Simulation summary

At the HSEsol level, the (11-20) surface plane of rhombohedral In3Al2N4As (No. 160) (5.3 Å thick) shows an electron affinity χ of 4.42 eV.

According to r2SCAN+D3(BJ)-ATM, rhombohedral KClF2 (No. 166) (remark: doubtful) has a hole eff. mass (directional harmonic avg.) of 3.271 m₀.

According to PBEsol, neutral H in an interstitial position in fcc Ni (27-atom supercell, referenced to the pure elements) has a defect formation enthalpy ΔHf of -0.09 eV.

At the r²SCAN level, rhombohedral BaMg2Zn2Ge2 (No. 166) shows a mean density of states in a window of roughly ±0.4 eV centred on EF of 0.203 states/eV per atom.

According to r²SCAN, a (110) film of YAg2In (about 10 Å thick, with Cu for the outermost Ag) has a work function of 3.49 eV.

At the HSE06 level, a Pb substitutional on Sb (site 2 of 2) in rhombohedral CaSb (No. 160) (1 out of 16) shows a computed HOMO-LUMO gap of 0.000 eV.

According to BLYP, a neutral C vacancy in TiCrC (R3m) (36-atom cell) has a mean density of states in a window of roughly ±0.4 eV centred on EF of 0.850 states/eV per atom.

At the vdW-DF-C09 level, HfCo4Ga3 (P4/mmm) shows a mean density of states in a window of roughly ±0.4 eV centred on EF of 0.662 states/eV per atom.